Computed values

We ran GGA-PBEsol on Mg₃BN₃ (space group P4/mmm) (+2.4% shear strain between [110] and [001]) and found that its elastic strain energy is 0.409 meV per atom and its shear component of the stress tensor is 0.519 GPa.